| compound | symmetry | case | method | remark | result | observed |
|---|---|---|---|---|---|---|
| (001) K3Cl2Br surface | Immm | film 13.8 angstroms in thickness | PBE0@PBE | - | theoretical minimum vertical band gap 6.181 eV | - |
| In4GaP3As2 | R3m | - | GGA-PBEsol | without LO-TO splitting | highest-frequency Γ mode without LO–TO splitting 327 cm⁻¹ | - |
| Al2NP | P3m1 | neutral vacant P site, -2% biaxial epitaxial strain on (0001) (ordered-phase indexing), 36-atom simulation cell | PBE+D3 | doubtful | net magnetic moment of the simulation cell (spin only) 0.000 Bohr magnetons; maximum site-projected spin moment 0.000 Bohr magnetons | - |
| zirconium nitride chloride | - | S substitutional on Cl in a sheet, 1-in-8 replacement | GGA-PBEsol | doubtful: the moment doesn't fit the electron count, so bands are partly filled on this k-mesh | net magnetic moment of the simulation cell (spin only) 0.778 Bohr magnetons; maximum site-projected spin moment 0.417 Bohr magnetons | - |
| MgPbO2 | P4/nmm | - | HSE | - | theoretical largest energy gap near the Fermi level 2.820 eV; theoretical energy gap between occupied and unoccupied states 2.820 eV | - |
| WNbO4 | Cmmm | - | AM05 | - | density of states within about 0.4 eV of the Fermi energy 0.439 states/eV per atom | - |
| CdI2-type hafnium disulfide | - | - | optB88-vdW | - | average electron effective mass 0.61 mₑ | - |
| Co2Os | C2/c | - | PET-OMat-S (machine-learned potential) | - | E_f 0.1 eV/atom | - |
| (11-20) ordered InP0.4As0.6 surface | R3m | film 6.4 angstroms in thickness | GGA-PBEsol | - | electron affinity (EA) 4.6 eV | - |
| SrCuZnGe2 | I-4m2 | (100) surface, 6.3 Å film | LDA | - | work function Φ 4.1 eV | - |
| tetragonal tungsten disilicide | I4/mmm | Sn substitutional on Si, 25% Sn-doped, under +2% (001) epitaxial strain | GGA-PBEsol | - | density of states within about 0.4 eV of the Fermi energy 0.180 states/eV per atom | - |
| ordered GaSe0.5S0.5 | P6_3mc | 2D form, N = 2 layers | GLLB-SC | - | average electron effective mass 0.48 mₑ | - |
| AlIn2Ga9Se12 | P31m | - | PET-OMAD-S+D3(BJ) (machine-learned potential) | - | E_f -0.5 eV/atom | - |
| CsCl-type CoFe | - | - | GGA-PBEsol | - | density of states within about 0.2 eV of the Fermi energy 0.720 states/eV per atom; average band velocity magnitude at EF 3.866 10⁵ m/s; spin polarization ratio near the Fermi energy -56.95 %; maximum site-projected spin moment 2.742 Bohr magnetons | ordered moment = 2.9 μB (for Fe) |
| In4AsP2Sb | P-42m | - | LDA | - | E_f -0.2 eV/atom | - |
| HfGeO4 | I41/a | (001) surface, 7.9 Å film | GGA-PBEsol | - | ionization potential 7.6 eV | - |
| (11-20) hexagonal-diamond germanium surface | P6_3/mmc | slab thickness 6.0 Å, H-passivated | HSE | - | theoretical minimum vertical band gap 3.040 eV | - |
| HfWO4 | P4/mmm | (101) surface, 8.6 Å film | GGA-PBE | doubtful: it includes the strain energy of another functional's geometry | specific surface energy 0.9 J/m² | - |
| ordered Si0.5Sn0.375Ge0.125 | P-43m | - | PET-OMat-S (machine-learned potential) | - | volume per atom 26 Å³ per atom | - |
| Ti2GaSi | - | (010)-oriented slab, ~10 Å thick, indexed on the ordered crystal's axes, outermost Ga replaced by Cd | GGA-PBE | - | average nearest-neighbour interatomic distance 2.608 Å; distance between the outermost atomic planes 10.95 Å; distance from a substituent to the closest unsubstituted atom of the slab 2.885 Å | - |
| Co | Fm-3m | (001) surface, 3.5 Å film | GGA-PBEsol | - | density of states within about 0.2 eV of the Fermi energy 1.252 states/eV per atom; spin polarization ratio near the Fermi energy -74.37 %; maximum site-projected spin moment 1.750 Bohr magnetons | - |
| strontium telluride | - | (110)-oriented slab, thickness ≈ 9 Å, Ba substituted for the outermost Sr | HSE | - | theoretical bandgap 2.3 eV | - |
| Ge6S3Se2Te | P3m1 | neutral Te on the S site (site 2 of 3), 36-atom supercell | GGA-PBEsol | - | mean outward NN displacement Δr around the defect 0.153 Å; maximum displacement of a host atom from its unrelaxed position 0.210 Å | - |
| (0001) MoSn2 surface | P6_222 | film 7.4 angstroms in thickness | GGA-PBE | - | work function Φ 4.3 eV | - |
| PtCu5 | P-3m1 | - | GGA-PBEsol | - | E_f 0.0 eV/atom | - |
| ScAgP2S6 | P-31c | sheet, 1 layer | PBE+D3(BJ) | - | electron affinity (EA) 4.1 eV | - |
| NbMoSi4 | Cmmm | - | GGA-PBE | - | density of states within about 0.2 eV of the Fermi energy 0.290 states/eV per atom | - |
| TiSnS3Se | P3m1 | neutral Se-on-S antisite (site 1 of 6), 36-atom cell, from the pure elements | r2SCAN+D3(BJ)-ATM | doubtful: it includes the strain energy of another functional's geometry | ΔEf 0.4 eV | - |
| bismuth bromide | C2/m | 2D form, thickness 1 layer | PET-OMAD-S (machine-learned potential) | doubtful: it includes the strain energy of another functional's geometry | E_f -0.9 eV/atom | - |
| MoSeTe | - | 2D form | r2SCAN+rVV10 | doubtful | electron affinity (EA) 4.4 eV | - |
| copper aluminum ditelluride | I-42d | Zn substitutional on Al, 1-in-8 replacement | GGA-PBE | - | lattice constant a 6.074 Å; c-axis lattice parameter 12.18 Å; avg. dopant–NN distance (4 neighbors) 2.666 Å; relative change in volume per atom -0.224 % | - |
| Ta2HfNbCo6Ga2 | P3m1 | - | GGA-PBEsol | - | density of states within about 0.4 eV of the Fermi energy 1.245 states/eV per atom | - |